crystal  system  theory  remark  log10 of the equilibrium fractional coverage by the intact molecule at 250 °C, ignoring reactions
non-crystalline SiO2 with 4.1 surface OH groups per square nanometer  bis(cyclopentadienyl)dimethylhafnium adsorbed on a full inhibitor layer of trimethoxy(propyl)silane (bound by Si(nPr)(OMe)3 + H* → SiC5H13O2* + CH4O; 2.8 per nm²), at a gas pressure of 10 Pa, in a 1.45 nm² simulation cell  transition-state theory on rev-vdW-DF2//r²SCAN+rVV10  not checked against measurements; one patch of a glass that a learned potential made; the slab has a lower form; with estimated vibrations  -9.4